Simulation summary

Crystal & Space group & Theory & Result \\
\hline
In1 O1 Sc3 & #63 & r2SCAN & interband part of Im ε(ω) at a photon energy of 0.5 eV 27; interband part of Im ε(ω) at a photon energy of 0.75 eV 24; interband part of Im ε(ω) at a photon energy of 1 eV 23; interband part of Im ε(ω) at a photon energy of 1.25 eV 21; interband part of Im ε(ω) at a photon energy of 1.5 eV 22; interband part of Im ε(ω) at a photon energy of 2 eV 20 \\
Mg1 Ru3 Sc4 & #123 & r2SCAN & interband part of Im ε(ω) at a photon energy of 3 eV 14; interband part of Im ε(ω) at a photon energy of 5 eV 10 \\
As2 Hf1 Nb1 Si2 & #99 & r2SCAN & interband part of Im ε(ω) at a photon energy of 0.5 eV 34; interband part of Im ε(ω) at a photon energy of 0.75 eV 20; interband part of Im ε(ω) at a photon energy of 1 eV 17; interband part of Im ε(ω) at a photon energy of 1.25 eV 17; interband part of Im ε(ω) at a photon energy of 1.5 eV 14; interband part of Im ε(ω) at a photon energy of 2 eV 15 \\
Ga1 N2 Sn1 Ti4 & #187 & r2SCAN & interband part of Im ε(ω) at a photon energy of 0.5 eV 64; interband part of Im ε(ω) at a photon energy of 0.75 eV 45; interband part of Im ε(ω) at a photon energy of 1 eV 30; interband part of Im ε(ω) at a photon energy of 1.25 eV 21; interband part of Im ε(ω) at a photon energy of 1.5 eV 20; interband part of Im ε(ω) at a photon energy of 2 eV 23 \\
Hf2 Zn3 Zr1 & #123 & r2SCAN & interband part of Im ε(ω) at a photon energy of 3 eV 14; interband part of Im ε(ω) at a photon energy of 5 eV 7.3 \\
Ru5 Si2 Zr3 & #127 & r2SCAN & interband part of Im ε(ω) at a photon energy of 3 eV 22; interband part of Im ε(ω) at a photon energy of 5 eV 15 \\
Sn1 Ta1 Zr1 & #129 & r2SCAN & interband part of Im ε(ω) at a photon energy of 3 eV 17; interband part of Im ε(ω) at a photon energy of 5 eV 7.5 \\
ScPd5Al4 & P4/mmm & r2SCAN & interband part of Im ε(ω) at a photon energy of 3 eV 6.0; interband part of Im ε(ω) at a photon energy of 5 eV 6.7 \\
La1 Sc2 Zn3 & #123 & r2SCAN & interband part of Im ε(ω) at a photon energy of 0.5 eV 73; interband part of Im ε(ω) at a photon energy of 0.75 eV 27; interband part of Im ε(ω) at a photon energy of 1 eV 22; interband part of Im ε(ω) at a photon energy of 1.25 eV 23; interband part of Im ε(ω) at a photon energy of 1.5 eV 21; interband part of Im ε(ω) at a photon energy of 2 eV 19 \\
Ga2 Pd1 Rh2 & #127 & r2SCAN & interband part of Im ε(ω) at a photon energy of 0.5 eV 68; interband part of Im ε(ω) at a photon energy of 0.75 eV 63; interband part of Im ε(ω) at a photon energy of 1 eV 42; interband part of Im ε(ω) at a photon energy of 1.25 eV 28; interband part of Im ε(ω) at a photon energy of 1.5 eV 22; interband part of Im ε(ω) at a photon energy of 2 eV 18 \\
As1 Ni4 Sb3 & #187 & r2SCAN & interband part of Im ε(ω) at a photon energy of 3 eV 12; interband part of Im ε(ω) at a photon energy of 5 eV 8.1 \\
Br1 Cl2 Cr1 Tl1 & #123 & r2SCAN+U+rVV10 & interband part of Im ε(ω) at a photon energy of 0.5 eV 4.9; interband part of Im ε(ω) at a photon energy of 0.75 eV 4.1; interband part of Im ε(ω) at a photon energy of 1 eV 5.6; interband part of Im ε(ω) at a photon energy of 1.25 eV 1.8; interband part of Im ε(ω) at a photon energy of 1.5 eV 0.51; interband part of Im ε(ω) at a photon energy of 2 eV 0.13 \\
Ag1 Cu3 & #15 & r2SCAN & interband part of Im ε(ω) at a photon energy of 0.5 eV 19; interband part of Im ε(ω) at a photon energy of 0.75 eV 4.7; interband part of Im ε(ω) at a photon energy of 1 eV 1.9; interband part of Im ε(ω) at a photon energy of 1.25 eV 0.94; interband part of Im ε(ω) at a photon energy of 1.5 eV 0.59; interband part of Im ε(ω) at a photon energy of 2 eV 5.7 \\
Ca2 Ge2 Pt1 & #127 & r2SCAN & interband part of Im ε(ω) at a photon energy of 0.5 eV 3.6; interband part of Im ε(ω) at a photon energy of 0.75 eV 8.2; interband part of Im ε(ω) at a photon energy of 1 eV 9.8; interband part of Im ε(ω) at a photon energy of 1.25 eV 12; interband part of Im ε(ω) at a photon energy of 1.5 eV 22; interband part of Im ε(ω) at a photon energy of 2 eV 12 \\
Ag1 Cu1 Pt2 & #160 & r2SCAN & interband part of Im ε(ω) at a photon energy of 3 eV 10; interband part of Im ε(ω) at a photon energy of 5 eV 5.3 \\
As2 Mg1 Ru2 & #139 & r2SCAN & interband part of Im ε(ω) at a photon energy of 0.5 eV 21; interband part of Im ε(ω) at a photon energy of 0.75 eV 15; interband part of Im ε(ω) at a photon energy of 1 eV 16; interband part of Im ε(ω) at a photon energy of 1.25 eV 14; interband part of Im ε(ω) at a photon energy of 1.5 eV 13; interband part of Im ε(ω) at a photon energy of 2 eV 12 \\